Calculated properties

InGaO3 (R-3), (0001)-oriented surface, d_slab = 4.7 Å / LDA / ionization energy 5.64 eV
Al2NP (P3m1), (11-20) surface, 7.0 Å film / PBE / ionization energy 5.32 eV
Cd2SeTe (P3m1), (11-20) surface, 6.7 Å film / PBEsol / ionization energy 5.62 eV
CdGeN2 (cadmium germanium nitride) (R3m), (11-20)-oriented surface, d_slab = 5.0 Å / PBE / ionization energy 5.25 eV
Bi2Te3 (bismuth(III) telluride) (R-3m), 2D sheet, thickness of 3 layers / r2SCAN+D4 / ionization energy 5.01 eV; vs observed: Bi2Te3 (R-3m): ionisation energy = 5.3 eV (photoemission threshold)
ScRbO2 (P63/mmc), (11-20)-oriented surface, d_slab = 4.9 Å / r2SCAN / ionization energy 3.15 eV
Ga2AlAs2Sb (I-4m2), (100) surface, 4.2 Å film / MS2 / ionization energy 5.12 eV
ordered Cd0.5Hg0.5S (P3m1), (11-20)-oriented surface, d_slab = 8.4 Å / HSE06@PBE / ionization energy 6.58 eV
ordered GeS0.2Te0.8 (Cm), (010)-oriented surface, d_slab = 4.2 Å / PBE / ionization energy 4.74 eV
Ca2PI (R-3m), (11-20)-oriented surface, d_slab = 4.3 Å / PBE / ionization energy 4.00 eV
HfSiC2 (R3m), (11-20) surface, 8.2 Å film / PBEsol / ionization energy 3.84 eV
WMoTe4 (Cm), sheet, 3 layers / LDA (remark: doubtful) / ionization energy 4.95 eV
Sn5MgO6 (Pm), 2D sheet, thickness of 2 layers / revTPSS (remark: doubtful) / ionization energy 4.21 eV
PtSSe (P21/m), sheet, 3 layers / vdW-DF-cx / ionization energy 5.12 eV
SnTiZr2N4Cl4 (Fmm2), 2D sheet, thickness of 3 layers / LDA (remark: doubtful) / ionization energy 6.83 eV
PbSiGe2 (Pmn21), (100)-oriented surface, d_slab = 8.4 Å / PBE / ionization energy 4.61 eV
InBi2SbS2Te4 (Pm), 2D sheet, thickness of 2 layers / r2SCAN+D4 (remark: doubtful) / ionization energy 5.13 eV
HgSO4 (Pmn21), (100) surface, 16.4 Å film / PBEsol / ionization energy 7.58 eV
tiemannite (mercuric selenide), (110)-oriented surface, d_slab = 20.0 Å / LAK / ionization energy 5.54 eV; vs observed: HgSe (F-43m): ionisation energy = 5.8 eV (photoelectric threshold)
ordered In0.5Ga0.5N (P3m1), (11-20)-oriented surface, d_slab = 10.1 Å / vdW-DF2 / ionization energy 5.66 eV
AlN (aluminium nitride), (10-10)-oriented surface, d_slab = 10.8 Å / PBEsol / ionization energy 5.70 eV; vs observed: AlN (P63mc): ionisation energy = 9.5 eV (air-exposed epitaxial film, unchanged after sputter and anneal, synchrotron ARUPS)
ordered Mg0.5Zn0.5O, (11-20)-cut slab, ~8 Å thick ({110} of the parent cubic lattice) / PBE / ionization energy 4.65 eV
KAuS (Cmcm), (100) surface, 12.5 Å film / r2SCAN / ionization energy 4.59 eV
CdO (cadmium(II) oxide), (001)-cut slab, thickness ~12 Å, Mg replacing the outermost Cd atoms / revPBE+D3(BJ) / ionization energy 4.89 eV